First-principles data

Formula, Symmetry, System, Functional, Result
ordered Zr0.75Ti0.25Se2, Immm, -, GFN1-xTB (tight binding), energy relative to the Cmmm order -1.208 meV/atom
Cs2YScSe4, P-3m1, -, HSE06, calculated smallest direct gap 3.236 eV
Ba2SrRu3O9, R-3m, at a pressure of 1.5 GPa, PBEsol, calculated band gap 0.00 eV
NaBaAgHfS4, I-4, -, WC, formation energy -1.34 eV/atom